Simulation summary

Li2CeAcTe4 in P2/m by r²SCAN+rVV10 shifted to the HSE06 gap -> refractive index in the long-wavelength limit 2.58, high-frequency dielectric constant ε∞ 6.67, optical constant n at 589 nm 2.83, optical birefringence (λ → ∞) 0.062, birefringence Δn at 589 nm 0.081, direct optical absorption onset E_onset at 1 μm⁻¹ 2.56 eV
monoclinic UPu5P6 in C2/m by r2SCAN -> magnetization M 2.3 μB/atom
HfTiSn in P-62m by r2SCAN -> orbital-resolved DOS at EF for Hf 5d (eV⁻¹ per Hf atom) 0.54, orbital-resolved DOS at EF for Ti 3d (eV⁻¹ per Ti atom) 0.88, orbital-resolved DOS at EF for Sn 5s (eV⁻¹ per Sn atom) 0.007, orbital-resolved DOS at EF for Sn 5p (eV⁻¹ per Sn atom) 0.066
La4PtSe3 in Cmmm by r²SCAN+rVV10 -> cell volume per atom 28 Å^3/atom
monoclinic HfTiNi2 in P21/m by r2SCAN -> calculated Eg 0.0 eV
tetragonal Ba6Hf5S16 in I4/mmm by r²SCAN+rVV10 -> average Bader volume of Ba 27.4 Å³, average Bader volume of Hf 11.7 Å³, average Bader volume of S 28.8 Å³
hexagonal Zr3NiRh2Ga3 in P-62m by r2SCAN -> DOS at EF 0.49 per eV per atom
V3Cr2Ga3 in Imm2 by r2SCAN -> magnetic polarization J 0.24 T, spin polarisation at the Fermi level 16 %